Task: estimate the HSE06 hybrid DFT result for the complex formed by a substitutional Au dopant and an interstitial Fe atom in Si (charge +1, spin 1, about Cs symmetry, nucleus: Si with 4 Si at 2.35 to 2.36 Å, 4.94 Å from the atom with the most spin) (remark: may be spin-contaminated; the isotropic part lacks core polarization).
Answer: isotropic part of the ²⁹Si hyperfine tensor 10.5 MHz and anisotropic ²⁹Si hyperfine constant b (A∥ = a + 2b) 1.93 MHz

Task: estimate the DD-PBE0 on HSE06 geometries result for Rh on Si's site in 4H-SiC in P63mc (4H polytype, charge -2, spin 3/2, on the hexagonal site of Si, about C3v symmetry, nucleus: Si with 4 C at 1.82 to 1.90 Å, 3.07 Å from the atom with the most spin, mean of 6 alike) (remark: the isotropic part lacks core polarization).
Answer: isotropic part of the ²⁹Si hyperfine tensor -3.29 MHz and anisotropic ²⁹Si hyperfine constant b (A∥ = a + 2b) 0.22 MHz